Task: estimate the MACE-MPA-0 (machine-learned potential) result for ReWMoO9 (rhenium tungsten molybdenum oxide) (P2/m, no. 10) (remark: doubtful: the cell and its end members may not have kept one structure).
Answer: excess enthalpy over a mechanical mixture of Cmmm W2MoO9 and Cmmm Re2MoO9 -0.103 meV per atom